Simulation summary

Q: What does r²SCAN give for the Ti-P complex formed by replacing two Mo atoms with one Ti and one P in Mo [Im-3m] (supercell of 108 sites, pair distance 3.03 Å, ideal sites 3.15 Å apart, 4 shared host neighbours) (remark: this method missed its lab check on indium's pairs in Cu and Ag)?
A: The binding energy Eb (positive values indicate an attractive interaction) is 0.016 eV.

Q: What does PBEsol on rescaled r2SCAN geometries give for the Mn_Ru + C_i defect complex in Ru [P63/mmc] (96-site supercell, pair separation 4.50 Å, 1 common host neighbor, C coordinated by 6 Ru) (remark: not checked against measurements; the functionals find different magnetic states)?
A: The binding energy Eb (positive values indicate an attractive interaction) is 0.062 eV.